According to PBEsol on r2SCAN geometries, interstitial O (2.1 Å into the monoclinic HfO2(010) from the electrode's outer plane; nearest its centre are O at 0.0 Å, Hf at 2.1 Å and Hf at 2.2 Å) in a stack of HfO2 (monoclinic, (010) orientation) between TiN(001) electrode layers (remark: atoms' shifts narrowly missed their lab check; one small model of the interface; the stack has a lower, rebuilt form; includes a wider rearrangement of the stack; atoms move off their sites) has a defect-induced O 1s BE shift without final-state effects (one atom 2.8 Å from the defect center, higher signed value of the 2 site types there) of 0.77 eV, an initial-state contribution to the defect-induced N 1s binding-energy shift of an atom 2.8 Å from the defect's center of -0.05 eV, an initial-state contribution to the defect-induced O 1s binding-energy shift of an atom 2.9 Å from the defect's center of 0.08 eV, an initial-state contribution to the defect-induced N 1s binding-energy shift of an atom 2.9 Å from the defect's center of 0.02 eV, an initial-state contribution to the defect-induced N 1s binding-energy shift of an atom 3.0 Å from the defect's center of 0.38 eV and an initial-state contribution to the defect-induced O 1s binding-energy shift of an atom 3.0 Å from the defect's center of -0.49 eV.